Calculated properties

r2SCAN predicts that gold-197 Mössbauer spectra of Sc4Pd2AuIn in R-3m, no. 166 has a quadrupole splitting (Au) of 0.67 mm/s, a field gradient Vzz (Au) of 6.36 ×10²¹ V/m² and a field gradient's asymmetry (Au) of 0.00.
r2SCAN with spin–orbit coupling gives FeIr2Cu in C2/m, no. 12 an orbital moments (spins along b, Ir) of 0.015 μB and an orbital moments (spins along [1 0 0.69], Ir) of 0.008 μB.
r2SCAN shifted to the HSE06 gap gives SrO2 in Immm, no. 71 an onset of direct absorption at 10 per μm of 8.72 eV.
r2SCAN+rVV10 predicts that phosphorene on PbBi2Te4 has an interface dipole of 0.052 eV.
r2SCAN predicts that LaAuZn4 in Cmcm, no. 63 has a quadrupole coupling size (Au) of 118 MHz and a highest NQR line (Au) of 62.9 MHz.
r2SCAN+rVV10 predicts that LaYSb in P4/nmm, no. 129 has a field gradient Vzz (Sb) of 2.23 ×10²¹ V/m², a quadrupole coupling size (Sb) of 29.3 MHz and a highest NQR line (Sb) of 8.79 MHz.
r2SCAN predicts that CeMg12 in I4/mmm has a mean Bader charge (Ce) of 1.10 e and a mean Bader charge (Mg) of 0.58 e.
r2SCAN+U predicts that a configurationally random alloy of LaGa0.875Ti0.125O3 in Pnma, no. 62 has a net spin moment of 0.00 μB/atom.
r2SCAN+rVV10 predicts that CaCu5-type ThIr5(10-10) on top of tetragonal NbP(001) (remark: the work of separation and contact potential missed their lab checks) has a work of separation of 3.35 J/m² and a contact potential of 0.96 eV.
r2SCAN with spin–orbit coupling gives CrFe2Pt in I-4m2 a magnetic anisotropy constant of -1.19 MJ/m³ and a magnetic anisotropy energy of -0.13 meV per magnetic atom.
r2SCAN with HSE06 band edges predicts that the Ni_{In} defect in ordered In0.25Al0.75P in P-43m, no. 215 (Δμ at the growth limit of lowest defect ΔHf) has a formation energy with Fermi level at valence band top (charge 0) of 1.96 eV, a formation energy with Fermi level at valence band top (charge -1) of 3.06 eV, a formation energy with Fermi level at valence band top (charge -2) of 5.13 eV and a formation energy with Fermi level at valence band top (charge -3) of 8.17 eV.
r2SCAN gives Zr3Ir2Zn3 in P-62m a quadrupole coupling size (Ir) of 537 MHz and a highest NQR line (Ir) of 268 MHz.